At the r2SCAN with HSE06 band edges level, molybdenum substituting for gallium (Mo_Ga) in wurtzite gallium(III) nitride [P63mc, hexagonal] (remark: further charges may be stable) shows a number of unpaired spins in charge state +3 of 0.00, a number of unpaired spins in charge state +2 of 1 and a number of unpaired spins in charge state +1 of 2.

According to r2SCAN+rVV10 with HSE06 band edges, Bi on S's site in BiCuS2 [Pnma] (site 4c at 0.14 0.25 0.4) (remark: further charges may be stable) has a number of unpaired spins in charge state 0 of 1 and a number of unpaired spins in charge state -1 of 0.00.

According to r2SCAN with HSE06 band edges, magnesium substituting for aluminum (Mg_Al) in Sr6Sc2Al4O15 [C2, monoclinic] (site 4c at 0.19 0.04 0.76) (remark: further charges may be stable) has a number of unpaired spins in charge state +1 of 0.00, a number of unpaired spins in charge state 0 of 1 and a number of unpaired spins in charge state -1 of 0.00.

According to r2SCAN+rVV10 with HSE06 band edges, fluorine substituting for oxygen (F_O) in PdGeO4 [C2/m, monoclinic] (site 4i at 0.11 0 0.38) has a number of unpaired spins in charge state +1 of 0.00 and a number of unpaired spins in charge state 0 of 1.

At the r2SCAN+rVV10 with HSE06 band edges level, vanadium substituting for gallium in Ga7AlSb8 [F-43m, cubic] (site 24g at 0.0 0.25 0.25) (remark: further charges may be stable) shows a number of unpaired spins in charge state 0 of 2 and a number of unpaired spins in charge state -1 of 3.

At the r2SCAN+rVV10 with HSE06 band edges level, Mn on Sc's site in Sr3ScP3 [P21/c] (remark: further charges may be stable) shows a number of unpaired spins in charge state +2 of 2, a number of unpaired spins in charge state +1 of 3, a number of unpaired spins in charge state 0 of 4 and a number of unpaired spins in charge state -1 of 5.

According to r2SCAN with HSE06 band edges, Ni on Zn's site in ZnBeSi2N4 [I-4] has a number of unpaired spins in charge state +1 of 3, a number of unpaired spins in charge state 0 of 2 and a number of unpaired spins in charge state -1 of 1.

At the r2SCAN with HSE06 band edges level, an oxygen self-interstitial (O_i) in Ag3BiO3 [I41, tetragonal] (remark: further charges may be stable) shows a number of unpaired spins in charge state 0 of 0.00, a number of unpaired spins in charge state -1 of 1 and a number of unpaired spins in charge state -2 of 0.00.